dissociation step *Ru(CO)4 → *Ru(CO)3 + *CO on H/Ru(0001) with 9.8 H atoms per nm² already on the surface, 1.02 nm² surface supercell
functional: harmonic transition-state theory on RPBE//rev-vdW-DF2
remark: a ligand is bound by another atom than usual; it may split as it lands; may be too fast, as any rise to the separated fragments isn't counted
decadic logarithm of the forward rate coefficient in s⁻¹ at 200 °C: 12.7
decadic logarithm of the forward rate coefficient in s⁻¹ at 300 °C: 12.8
decadic logarithm of the forward rate coefficient in s⁻¹ at 400 °C: 12.9

dissociation of adsorbed hfac into CF3C(O)CC(CF3)O* and H* on Ir(100), hfac: hexafluoroacetylacetonate
functional: harmonic transition-state theory on RPBE//rev-vdW-DF2
decadic logarithm of the forward rate coefficient in s⁻¹ at 200 °C: 5.1
decadic logarithm of the forward rate coefficient in s⁻¹ at 300 °C: 6.6
decadic logarithm of the forward rate coefficient in s⁻¹ at 400 °C: 7.6
base-10 logarithm of the per-site reverse rate constant in s⁻¹ at 300 °C and unit coverages: 4.7